DFT results

We ran r2SCAN+rVV10 on HfO₂ with the monoclinic P21/c structure and dual cation substitution by Sc (6.25%) and P (6.25%) (zero stress, one Hf₂₈Sc₂P₂O₆₄ special quasirandom structure (SQS)) and found that its mean static permittivity (at fixed strain) is 16.8, its lowest principal static permittivity (at fixed strain) is 14.2, its middle principal static permittivity (at fixed strain) is 16.4 and its highest principal static permittivity (at fixed strain) is 20.0.

We ran LDA on an anatase TiO₂/ZrO₂ (100) superlattice (3 and 1 cation planes in turn, stress-free, space group P21/m, the ideal anatase cell's axes, single domain at 0 K and fixed strain) (remark: the same calculation in r2SCAN+rVV10 missed its lab check) and found that its mean static permittivity is 50.4, its static permittivity normal to the layers is 75.8, its static permittivity along a is 75.9, its static permittivity along b is 50.5 and its static permittivity along c is 24.8.